First-principles data

compound & theory & remark & n-type Schottky barrier height [eV] & p-type Schottky barrier height [eV] \\
\hline
ScRh₃ contact to InAs(100) & r2SCAN with HSE06 band edges & this method failed its lab check & -0.26 & 0.51 \\
ZrRh₃ contact to GaAs(100) & r2SCAN with HSE06 band edges & this method failed its lab check & 0.58 & 0.65 \\